Computed values

pair of neutral Se and Zr atoms in vacuum, lowest electronic state found, head-on collision, by centre-of-mass energy by scalar-relativistic LDA (remark: not checked against measurements) -> distance of closest approach at 1000 eV 0.621 Å, distance of closest approach at 3000 eV 0.4437 Å
an isolated pair of neutral Zr and Rh atoms, lowest electronic state found, head-on collision, by centre-of-mass energy by scalar-relativistic LDA (remark: not checked against measurements) -> distance of closest approach at 1 eV 1.575 Å, distance of closest approach at 3 eV 1.541 Å, distance of closest approach at 10 eV 1.456 Å, distance of closest approach at 30 eV 1.316 Å, distance of closest approach at 100 eV 1.108 Å, distance of closest approach at 300 eV 0.902 Å
pair of neutral Sr and Y atoms in vacuum, lowest electronic state found, head-on collision, by centre-of-mass energy by scalar-relativistic LDA (remark: not checked against measurements) -> distance of closest approach at 1 eV 2.350 Å, distance of closest approach at 3 eV 2.097 Å, distance of closest approach at 10 eV 1.786 Å, distance of closest approach at 30 eV 1.499 Å, distance of closest approach at 100 eV 1.181 Å, distance of closest approach at 300 eV 0.904 Å
pair of neutral Zr and Xe atoms in vacuum, lowest electronic state found, head-on collision, by centre-of-mass energy by scalar-relativistic CCSD(T) (remark: not checked against measurements) -> distance of closest approach at 1 eV 2.576 Å, distance of closest approach at 3 eV 2.276 Å, distance of closest approach at 10 eV 1.939 Å, distance of closest approach at 30 eV 1.624 Å, distance of closest approach at 100 eV 1.282 Å, distance of closest approach at 300 eV 0.980 Å
pair of neutral Na and Rh atoms in vacuum, lowest electronic state found, head-on collision, by centre-of-mass energy by scalar-relativistic LDA (remark: not checked against measurements) -> distance of closest approach at 1 eV 1.786 Å, distance of closest approach at 3 eV 1.643 Å, distance of closest approach at 10 eV 1.416 Å, distance of closest approach at 30 eV 1.198 Å, distance of closest approach at 100 eV 0.947 Å, distance of closest approach at 300 eV 0.711 Å
an isolated pair of neutral B and Ti atoms, lowest electronic state found, head-on collision, by centre-of-mass energy by scalar-relativistic Hartree-Fock (remark: not checked against measurements) -> distance of closest approach at 3000 eV 0.1827 Å
pair of neutral Mg and Cr atoms in vacuum, lowest electronic state found, head-on collision, by centre-of-mass energy by scalar-relativistic r2SCAN (remark: not checked against measurements) -> distance of closest approach at 1000 eV 0.4224 Å, distance of closest approach at 3000 eV 0.2727 Å
pair of neutral K and Tc atoms in vacuum, lowest electronic state found, head-on collision, by centre-of-mass energy by scalar-relativistic CCSD(T) (remark: not checked against measurements) -> distance of closest approach at 3 eV 1.941 Å, distance of closest approach at 10 eV 1.605 Å, distance of closest approach at 30 eV 1.338 Å, distance of closest approach at 100 eV 1.042 Å, distance of closest approach at 300 eV 0.807 Å, distance of closest approach at 1000 eV 0.568 Å
pair of neutral Y and Pt atoms in vacuum, lowest electronic state found, head-on collision, by centre-of-mass energy by scalar-relativistic LDA (remark: not checked against measurements) -> distance of closest approach at 300 eV 0.950 Å, distance of closest approach at 1000 eV 0.715 Å, distance of closest approach at 3000 eV 0.523 Å
pair of neutral Rh and Pb atoms in vacuum, lowest electronic state found, head-on collision, by centre-of-mass energy by scalar-relativistic MP2 (remark: not checked against measurements; lacks spin-orbit coupling, which matters here) -> distance of closest approach at 30 eV 1.517 Å, distance of closest approach at 100 eV 1.259 Å, distance of closest approach at 300 eV 1.005 Å
pair of neutral He and Sb atoms in vacuum, lowest electronic state found, head-on collision, by centre-of-mass energy by scalar-relativistic PBE0 (remark: not checked against measurements) -> distance of closest approach at 1000 eV 0.2854 Å, distance of closest approach at 3000 eV 0.1624 Å
pair of neutral Ag and Hf atoms in vacuum, lowest electronic state found, head-on collision, by centre-of-mass energy by scalar-relativistic Hartree-Fock (remark: not checked against measurements) -> distance of closest approach at 300 eV 0.954 Å, distance of closest approach at 1000 eV 0.723 Å, distance of closest approach at 3000 eV 0.532 Å
pair of neutral Ni and Re atoms in vacuum, lowest electronic state found, head-on collision, by centre-of-mass energy by scalar-relativistic MP2 (remark: not checked against measurements; lacks spin-orbit coupling, which matters here; far from CCSD(T), as second order isn't enough) -> distance of closest approach at 10 eV 1.480 Å
pair of neutral Zr and Lu atoms in vacuum, lowest electronic state found, head-on collision, by centre-of-mass energy by scalar-relativistic r2SCAN (remark: not checked against measurements; r2SCAN's free Zr atom has a configuration that isn't the lowest in CCSD(T)) -> distance of closest approach at 1 eV 1.973 Å, distance of closest approach at 3 eV 1.852 Å, distance of closest approach at 10 eV 1.654 Å, distance of closest approach at 30 eV 1.429 Å, distance of closest approach at 100 eV 1.162 Å
pair of neutral Cl and Sr atoms in vacuum, lowest electronic state found, head-on collision, by centre-of-mass energy by scalar-relativistic ωB97M-V (remark: not checked against measurements) -> distance of closest approach at 1000 eV 0.536 Å, distance of closest approach at 3000 eV 0.362 Å
pair of neutral B and Tl atoms in vacuum, lowest electronic state found, head-on collision, by centre-of-mass energy by scalar-relativistic PBE0 (remark: not checked against measurements; lacks spin-orbit coupling, which matters here) -> distance of closest approach at 1 eV 1.686 Å, distance of closest approach at 3 eV 1.574 Å, distance of closest approach at 10 eV 1.369 Å, distance of closest approach at 30 eV 1.131 Å, distance of closest approach at 100 eV 0.865 Å